formula; symmetry; case; theory; remark; result
a-InGaZnO4 (cooling rate 270 K/ps); -; "Zn atom (bonded to 3 O; 2.86 Å from the defect) at interstitial H (charge -1; as H on metal; nearest metals In at 1.9 Å, In at 1.9 Å, Zn at 2.9 Å, Ga at 3.1 Å and Zn at 3.7 Å)"; HSE06 on r2SCAN geometries; "such values missed their lab check; a learned potential made the glass; usually not the lowest form at this charge"; QCC C_Q for Zn-67 48.3 MHz
sinoite (Si2N2O); -; O_N–V_Si complex, most favourable atomic arrangement for each defect charge; HSE06 hybrid DFT; "the supercell may bias an open shell's anisotropy; not checked against measurements"; "ΔE^f (q = 0, hydrostatic, ΔV/V0 = -1.5%) -155 meV; ΔE^f (q = 0, hydrostatic, ΔV/V0 = +1.5%) 150 meV; formation energy at -2% (001) biaxial strain relative to the unstrained crystal, q = 0 -210 meV; formation energy at +2% (001) biaxial strain relative to the unstrained crystal, q = 0 42 meV; ΔE^f (q = 0, σ ∥ [100], ε = -1%) -51 meV; ΔE^f (q = 0, σ ∥ [100], ε = +1%) 32 meV"
polar orthorhombic (Pca21) HfO2 with Sc on 9.38% of the cation sites and P on 9.38% of the cation sites; -; stress-free, one quasi-random Hf26Sc3P3O64 cell, single domain, axis 1 the long one and 3 along the polarization as counted from fluorite; GGA-PBEsol; not checked against measurements; "d31 piezoelectric coefficient -4.9 pm/V; d32 piezoelectric coefficient -4.1 pm/V; d15 piezoelectric coefficient -3.3 pm/V; d24 piezoelectric coefficient 9.6 pm/V"
reaction NiCp(NO)* → Ni(NO)* + (Cp)* on Al/Ni-terminated NiAl(110); -; -; r2SCAN+rVV10//rev-vdW-DF2; this method puts whole depositions too far uphill; reaction energy relative to isolated adsorbed species, without coadsorbate interactions 1.33 eV
cubic Be5Pd; F-43m; structure optimized with r2SCAN; r2SCAN + SOC + Boltzmann transport with a constant mean free path; not checked against measurements; "transverse orbital magnetoresistance Δρ/ρ at Bλ = 100 T nm (averaged over three axes) 0.96 %; transverse orbital magnetoresistance Δρ/ρ at Bλ = 1000 T nm (averaged over three axes) 66 %; orbital magnetoresistance with field parallel to current (average of three axes, B times mean free path = 100 T nm) 0.23 %; orbital magnetoresistance with field parallel to current (average of three axes, B times mean free path = 1000 T nm) 4.5 %"
gas-phase reaction SiF3(OSiH3) → SiF2(OSiH3) + F; -; -; ωB97M(2)//PBE0-D3(BJ); -; BDE at 298 K 679.3 kJ/mol
wurtzite AlN with Nd on 25% of the cation sites; -; stress-free, one quasi-random Al36Nd12N48 cell; GGA-PBEsol; -; "clamped static relative permittivity perpendicular to the c axis 12.06; static dielectric constant parallel to c at constant strain, ε∥^S 14.38"
gas-phase reaction Ge(OtBu)4 → Ge(OH)(OtBu)3 + Me2C=CH2; -; -; PBE0-D3(BJ); -; "modulus of the imaginary harmonic frequency of the transition structure 1388 cm-1; C-H distance of the breaking bond at the TS 1.251 angstrom; O-C distance of the breaking bond at the TS 2.190 angstrom; length of the incipient O-H bond at the first-order saddle point 1.420 angstrom"
one Pt atom on an ideal, vacancy-free InSe ML membrane (freestanding); -; -; RPBE on r2SCAN+rVV10 geometries; "not checked against measurements; a trap on the path costs more to leave"; through-plane migration barrier across the sheet from the landing site 0.77 eV
bare (100)-oriented silicon surface with asymmetric dimers in a primitive (2×2) pattern; -; C atom (bonded to H and 2 C, and to Si of the surface) of intact adsorbed Pt(MeCp)Me3, adsorbate coverage of 0.85 per nm²; HSE06 ΔSCF on r2SCAN+rVV10 geometries; "not checked against measurements; partly dissociated, with a bond stretched by over 18%; at best metastable, as a reacted form is lower"; core-level C 1s binding-energy shift (relative to C bonded to H, 2 C and Pt in gaseous Pt(MeCp)Me3, 1.41, 1.43 and 2.33 Å from its heavy neighbours) -0.75 eV
pristine Ru(0001); -; "C atom (in C9H10O3Ru; bonded to 3 C, and to Ru of the surface) of reacted tricarbonyl(2,3-dimethylbutadiene)ruthenium (split into C8H10O2Ru (on Ru) and CO (on Ru)), adsorbate coverage of 0.99 per nm²"; RPBE ΔSCF on r2SCAN+rVV10 geometries; "its lab check passed, but had no case like this; other products may be lower"; BE(C 1s) relative to the Fermi edge with single-line experimental calibration 284.36 eV
a free-standing (-101) film of 8 cation layers cut from monoclinic (P21/c) ZrO2; -; at +3% biaxial strain, bare; r2SCAN+rVV10; "not checked against measurements; the k-mesh can miss a band edge"; "ionization energy averaged over both surfaces 6.54 eV; depth of the conduction band minimum below the vacuum level, averaged over both faces 2.13 eV; computed electronic band gap (counting any surface states) 4.41 eV"
H-free a-SiO_xC_y with 9 at.% C (cell composition Si42C10O64); -; one Ne atom, one amorphous cell, at its Si14C1O13 ring bottleneck, nearest atom 2.97 Å from the center in the gas-free matrix, minimum penetrant–matrix distance Ne–O 2.97 Å; transition-state theory on r2SCAN+rVV10; "not checked against measurements; the glass is a bond-switching model; the top is approximate, as no saddle converged; uncertain by an order of magnitude or more; a real film may be far more permeable"; "log10 permeability coefficient (mol m⁻¹ s⁻¹ Pa⁻¹) for that cell at 25 °C, dilute gas -11.4; log10 permeability coefficient (mol m⁻¹ s⁻¹ Pa⁻¹) for that cell at 200 °C, dilute gas -11.8; log10 permeability coefficient (mol m⁻¹ s⁻¹ Pa⁻¹) for that cell at 400 °C, dilute gas -12.0; log10 permeability coefficient (mol m⁻¹ s⁻¹ Pa⁻¹) for that cell at 900 °C, dilute gas -12.1"
F dopant at the O site of amorphous In-Ga-O with cation ratio In:Ga = 2:1; -; O site, original bond lengths 1.90 Å (Ga), 2.03 Å (In), 2.18 Å (In), Fermi energy at the CBM, relative to ½F2 and ½O2; HSE06 (relaxed in HSE06); "a learned potential made the glass; not checked against measurements; one site in one model"; ΔEf (charge +1) -1.36 eV
dissociative electron attachment to gas-phase HfCl3(NiPr2) forming NiPr2⁻ and HfCl3; -; -; B2GP-PLYP-D3(BJ)//ωB97X-D3(BJ); not checked against measurements; 0 K thermochemical threshold energy 3.75 eV
gas-phase reaction Mg(OEt)2 → Mg(OH)(OEt) + C2H4; -; -; PBE0-D3(BJ); not checked against measurements; "reaction enthalpy at 298 K 66.3 kJ/mol; entropy of reaction, ΔS_rxn (T = 298 K, P = 1 bar) 164 J/(mol K)"